Calculated properties

- WZrCSi (space group R3m): SOGGA11 volume 15 Å³ per atom
- Mn2Se3 (space group R-3c): GGA-PBEsol density of states within about 0.2 eV of the Fermi level 0.629 states/eV per atom, largest spin moment on one atom 2.647 μB
- L10 PtNi (space group P4/mmm), sheared by +1.5% between the [001] and [100] axes: LDA (VWN) computed band gap 0.0 eV [expt.: unstrained Pt0.5Ni0.5 (alloy, disordered fcc, Fm-3m): band gap 0 eV (a metal, no gap)]
- Co2NiGa (space group P4/mmm): DFT-LDA energy of formation -0.2 eV per atom
- CdNi$_{4}$Y (space group F$\bar{4}$3m), under biaxial strain of +1% in the (001) plane: HSE06 hybrid DFT computed band gap 0.0 eV
- SnNiFe$_{2}$ (space group P4/mmm), fixed Ir$_{2}$NiSn cell: r2SCAN meta-GGA net moment 1.5 μB per atom
- NbZr$_{2}$Hf$_{2}$N$_{5}$ (space group R$\bar{3}$m), fixed Hf$_{2}$Ti$_{2}$NbN$_{5}$ cell: r2SCAN meta-GGA mean distance to the nearest neighbour 2.185 Å, mean distance from the Zr site to its 6 nearest neighbours 2.227 Å
- CoPtNi6Si8 (space group Pm): r2SCAN meta-GGA computed band gap 0.0 eV
- FeKSe$_{2}$ (space group C2/c): GGA-PBEsol (remark: doubtful: the gap is so narrow that the bands may be inverted) mean electron mass 2.09 electron masses
- Ag2AlGaSe4 (space group I-4), +1.6% biaxial strain in the (001) plane: PET-MAD-S 1.6 (machine-learned potential) volume 25 Å³ per atom
- Mo$_{2}$ZrC$_{2}$ (space group Immm): GGA-PBEsol volume 13 Å³ per atom
- Fe2Co2Ni (space group R3m): SevenNet-l3i5 (machine-learned potential) lowest optical phonon at the zone centre (negative if imaginary) 68.89 cm⁻¹
- SnWS$_{2}$Se$_{2}$ (space group R3m), under 3 GPa pressure: r2SCAN+D3(BJ) volume 20 Å³ per atom
- AgScSrSSe$_{2}$ (space group Cmcm): GGA-PBEsol energy of formation -1.5 eV per atom
- RhAgGeS$_{4}$ (space group Imma): GGA-PBEsol energy of formation -0.5 eV per atom
- ZnCu$_{2}$SiS$_{2}$Se$_{2}$ (space group Fmm2): r2SCAN meta-GGA hole mass (harmonic mean over directions) 0.465 m_e